At the r2SCAN level, the (10-10) surface of Mg3Pd2Ag3 [P-62m] (18.8 Å film) shows a specific surface energy of 1.27 J/m².

At the MS1 level, a (010) slab of Fe₃Si₄ [C2/m, #12] (slab thickness = 3.6 Å) (remark: doubtful: it includes the strain energy of another functional's geometry) shows a specific surface energy of 1.77 J/m².